## glassy Ga<sub>2</sub>O<sub>3</sub>, O atom (bonded to 3 Ga; 3.16 Å from the defect) at an O vacancy holding two H (charge 0; as two H on metals; the missing O was bonded to 3 Ga; nearest metals Ga at 1.6 Å, Ga at 2.0 Å, Ga at 2.1 Å, Ga at 3.0 Å and Ga at 3.6 Å)
LAK on r²SCAN geometries results
remark: such values missed their lab check; a learned potential made the glass
C_Q(¹⁷O): 5.23 MHz

## nitrogen vacancy with an added hydrogen atom near the interface of Si<sub>3</sub>N<sub>4</sub> deposited on the polar faces of GaN, Si<sub>3</sub>N<sub>4</sub>/GaN interface 1, gallium-polar (0001) orientation of the GaN, 1.4 Å into the GaN
HSE06 results
remark: one site in one model; the passivant doesn't stay bonded at the defect; its depth differs with its charge; not checked against measurements
energy released on binding a free H atom, with the defect in charge state +3 both before and after: 3.58 eV
energy released on binding a free H atom, with the defect in charge state +2 both before and after: 4.11 eV
binding energy relative to an isolated H atom (positive if bound) with the Fermi level at the valence band maximum of GaN: 3.81 eV
energy released on binding a free H atom with the Fermi level in the middle of the GaN band gap: 2.87 eV

## zinc-blende GaAs [F-43m], N on As's site next to interstitial H, charge 0, spin 1/2, about C3v symmetry, nucleus: As with 4 Ga at 2.43 to 2.45 Å, 2.43 Å from the atom with the most spin, mean of 3 alike
r²SCAN on HSE06 geometries results
C<sub>Q</sub>(⁷⁵As): 7.17 MHz
Voronoi spin population of the atom: 0.049 electrons

## reaction 6 Mo2N(s) + (CH3)2NNH2(g) → 2 Mo2C(s) + 8 MoN(s) + 4 H2(g)
RPBE//rev-vdW-DF2 results
remark: not checked against measurements
ΔE<sub>elec</sub> of reaction: -1.44 eV
reaction free energy at 200 °C with each gas at 1 bar: -3.46 eV
reaction free energy at 300 °C with each gas at 1 bar: -3.69 eV
reaction free energy at 400 °C with each gas at 1 bar: -3.93 eV

## IrCl(CO)<sub>3</sub>* ⟶ IrCl(CO)<sub>2</sub>* + CO* on Al/Ir-terminated IrAl(110) with an H areal density of 7.8 atoms per nm², periodic surface cell of 1.02 square nanometres
harmonic transition-state theory on rev-vdW-DF2 results
remark: this method missed its lab check on clean surfaces' barriers; a bond is so stretched that an adsorbate may be little more than its pieces; an adsorbed state may be short-lived; the layer rearranges into a higher form than its reference, and a lower one may exist; may be too fast, as any rise to the separated fragments isn't counted; further bonds break past the saddle
base-10 logarithm of the forward reaction rate constant in s⁻¹ at 200 °C: 7.0
base-10 logarithm of the forward reaction rate constant in s⁻¹ at 300 °C: 7.9
base-10 logarithm of the forward reaction rate constant in s⁻¹ at 400 °C: 8.5

## amorphous In-Ga oxide (In:Ga = 1:2), In atom (bonded to 5 O; 3.90 Å from the defect) at an O vacancy (charge 0; the missing O was bonded to 2 In and 1 Ga; nearest metals Ga at 1.4 Å, In at 2.1 Å, In at 2.5 Å, Ga at 2.9 Å and Ga at 3.3 Å)
HSE06 on r²SCAN geometries results
remark: such values missed their lab check, which had only other elements; a learned potential made the glass; the sign means little, as η is near 1
QCC C_Q for In-115: -188 MHz

## the reaction H2* → 2 H* on Si-terminated NiSi2(111) precovered with 7.8 H per nm², 1.15 nm² cell
harmonic transition-state theory on RPBE//rev-vdW-DF2 results
remark: DFT didn't follow the whole path
base-10 logarithm of the forward reaction rate constant in s⁻¹ at 200 °C: -2.7
base-10 logarithm of the forward reaction rate constant in s⁻¹ at 300 °C: -0.6
base-10 logarithm of the forward reaction rate constant in s⁻¹ at 400 °C: 0.9
log₁₀(k_−1/s⁻¹), reverse step, per site with θ = 1 for each reacting adsorbate, T = 300 °C: 6.2
base-10 logarithm of the reaction probability per incident gas molecule at 300 °C, if not blocked by the layer: -12.6

## gallium zinc oxide (amorphous, 2 Ga per 1 Zn), O atom (neighbours Ga at 1.80 Å (which has 4 O), Ga at 1.81 Å (4 O), Zn at 2.01 Å (4 O)), quenched sample no. 3, free of defects, convolved with a 1 eV broadening function, energies calibrated on the observed peak of ZnO
r²SCAN with half a core hole results
remark: such values missed their lab check; a learned potential made the glass
leading-edge position of the O K-edge XAS at σ<sub>abs</sub> = 0.25 Mb: 532.94 eV
O K-edge XAS intensity-weighted average energy (IWAE, 528–548 eV): 539.46 eV
position of the 1st of 3 absorption peaks at the O K edge: 535.5 eV
hν at the 2nd of 3 O K-edge absorption maxima: 537.8 eV
energy of the 3rd of 3 peaks in the O K-edge XAS spectrum: 544.0 eV

## amorphous In-Ga-Zn oxide (In:Ga:Zn = 10:1:1), O atom (bonded to 2 In and 1 Zn; 2.63 Å from the defect) at interstitial H (charge +1; as a hydroxyl; nearest metals In at 2.7 Å, In at 2.7 Å, In at 2.9 Å, Zn at 3.1 Å and In at 3.1 Å)
r²SCAN results
remark: such values missed their lab check; a learned potential made the glass
C_Q(¹⁷O): 3.87 MHz
quadrupolar asymmetry parameter η<sub>Q</sub>: 0.07

## Ta [Im-3m], random substitution of tantalum by copper, defect-to-lattice-site ratio 3.0:100
r²SCAN on PBEsol geometries results
approximate relative contribution of tantalum to the PDOS at E<sub>F</sub>: 99 %
approximate relative contribution of copper to the PDOS at E<sub>F</sub>: 1 %

## Si<sub>0.5</sub>Ge<sub>0.5</sub>(100)-(2×1), with one H on each dimer atom, etch step H2O2(g) → H2O (near the surface, with no covalent bond to it) + O (on its neighbour Si and a further Si), with the surface's Si-Si parted (the first reaction of H2O2 near the Ge-Si back bond of (*Si)2(*SiH)GeH), near the site: one Si atom starts bonded to Si at 2.35, Ge at 2.38, Ge at 2.40, Ge at 2.41 Å, 1.22 nm² cell
transition-state theory on rev-vdW-DF2//r²SCAN+rVV10 results
remark: r2SCAN+rVV10 missed its lab check on barriers; another bond may react more easily; one random arrangement of the alloy
log10(rate/s⁻¹) per free site, from the gas at 1 Torr and 25 °C: -0.9
log10(rate/s⁻¹) per free site, from the gas at 1 Torr and 250 °C: 0.5
log10(rate/s⁻¹) per free site, from the gas at 1 Torr and 600 °C: 1.5
log10 k (k in s⁻¹) at 25 °C, starting from the adsorbed state: 4.9
log10 k (k in s⁻¹) at 250 °C, starting from the adsorbed state: 7.9
log10 k (k in s⁻¹) at 600 °C, starting from the adsorbed state: 9.5

## hydroxylated (0001) surface of wurtzite-type ZnO, bearing 5.6 bridging OH groups per square nanometre, reaction O-H* + ZrCp(NMe2)3 → O-Zr(C5H5)(NMe2)2* + HNMe2 (first ligand exchange), 1.08 nm² simulation cell
HSE06-D3(BJ)//r²SCAN+rVV10 results
remark: r2SCAN+rVV10 missed its lab check on barriers; other bonds change too; the path ends above the lowest product, and the step's own rise may be far lower; the polar slab has an unscreened field
E<sub>a</sub>,overall incl. desorption (largest energy increase from any state to a later one): 0.36 eV

## cubic Y<sub>2</sub>O<sub>3</sub> [Ia-3], N–Si complex (N<sub>O</sub>–Si<sub>Y</sub>), charge 0, C1 symmetry, atom: the defect's N, with 1 Si, 3 Y and 4 O as neighbours
r²SCAN results
on-site IFC along the stiffest principal axis (rest of the lattice fixed): 24.6 eV/Å²
second-largest eigenvalue of the single-atom Hessian (all other atoms frozen): 8.32 eV/Å²
on-site force constant along the softest direction (all other atoms fixed): 7.99 eV/Å²

## the reaction (CH3)2NNH2* → CH3N(CH2)NH2* + H* on Mo(110) precovered with 2.3 acac per nm², 1.75 nm² cell, acac: acetylacetonate
RPBE//rev-vdW-DF2 results
remark: the layer has a lower arrangement that the search missed; any barrier to entering the layer is left out
energy of the activated complex relative to the reactant in the gas phase: 1.22 eV

## VN [P-6m2], substitutional Zn impurity at the N site (Zn<sub>N</sub>)
PBEsol on r²SCAN geometries results
remark: not checked against measurements; a structure wasn't relaxed in its final electronic state
defect formation energy of dissolved Zn, chemical potentials set by bulk Zn and N<sub>2</sub>: 9.44 eV

## XeF2 adsorbed on GaN(0001), with NH2 on three in four of the top Ga atoms and NH3 on the rest, coverage 0.95 per nm², reacted: split into Xe (unbound) and 2 × F (unbound), 2 Xe-F bonds opened
r²SCAN+rVV10 results
remark: not checked against measurements; the slab has an unscreened polarization field; other products may be lower
reactive chemisorption energy, gas-phase reference (negative = exothermic): -3.26 eV